DFT results

compound	system	functional	remark	result
Ru(0001) (clean)	band of the antisymmetric C-H stretch of CH3 bonded to three Ru (2 modes per cell) at the reacting site after the step OMe* → O* + CH3* (earlier: OMe is adsorbed alone), 1.0 nm² cell	r2SCAN+rVV10	such values missed their lab check in r2SCAN+rVV10; the product may have lower forms	harmonic wavenumber of the band's lowest mode 2839 cm-1; harmonic wavenumber of the band's highest mode 2848 cm-1
CH3O on O-precovered Rh(111) (11.9 O/nm²)	1.01 nm² cell	rev-vdW-DF2	-	shortest bond from adsorbate O to surface Rh 2.08 Å; C-H bond length within the adsorbate 1.10 Å; C-O bond length within the adsorbate 1.43 Å
SH/H-terminated Ge(100)-(2×1) (one of each per dimer, all SH on the same side of the dimer row)	surface S atom (bonded to H and Ge, and to Hf of the adsorbate; level with the adsorbate-free surface's top heavy atom) beside the adsorbed product of the step S-H* + HfCl4 → S-HfCl3* + HCl, coverage 0.78 per nm²	PBEsol ΔSCF on r2SCAN+rVV10 geometries	its lab check passed, but had no case like this; the product may have lower forms	core-level S 2p3/2 binding energy (from the vacuum level of the adsorbate-free surface, calibrated to one measured line) 167.89 eV
periclase (MgO)	vanadium at the Mg position, net spin 2 μB at charge +1 and 3 μB at charge 0	DFT-HSE06	such values missed their lab check	emission width at 0 K (electron capture at charge +1) 0.77 eV; emission width at 0 K (hole capture at charge 0) 0.75 eV
α-GaN	Li at the Ga position paired with an interstitial H atom, charge 0, spin 1/2, about Cs symmetry, nucleus: N with 3 Ga at 1.94 to 1.98 Å and 1 Li at 2.12 Å, with the most spin	r2SCAN on HSE06 geometries	in a test radical the isotropic part was over 25% off the all-electron value	isotropic ¹⁴N hyperfine coupling a 40.0 MHz; axial ¹⁴N hyperfine coupling b (A∥ = a + 2b) 29.3 MHz
fourth transition state (TS4) of HF2⁻ attack on the Mo-O bond of the MoO3 model cluster MoO2(OH)-OMoO2OH in water	4 further explicit waters, etchant at 1 mol/L, a path on which the metal first binds the new group; at this point: Mo-O breaks	B3LYP-D4/C-PCM	-	Mo-O distance (bond to the leaving group) 3.156 Å; magnitude of the imaginary frequency 74 cm-1
P penetration into stepped Ir(211)	1.4 P atoms/nm², from its most stable site up to 2.15 Å deep to that 2.15 to 4.3 Å deep	r2SCAN+rVV10 on rescaled rev-vdW-DF2 geometries	not checked against measurements; a host atom moved far off its site; metastable, as a structure with a displaced host atom lies lower; the saddle leads to a state with a displaced host atom; not the effective barrier, as the route passes a lower minimum that would trap the atom	energy of the saddle point relative to the starting site (without zero-point energy) 3.21 eV
Cl2 on unpassivated, bare Cu(100)	coverage 0.99 per nm², reacted: split into 2 × Cl (on Cu), 1 Cl-Cl bond opened	rev-vdW-DF2	the same calculation in r2SCAN+rVV10 missed its lab check	reactive adsorption energy from the gas (negative if exothermic) -4.31 eV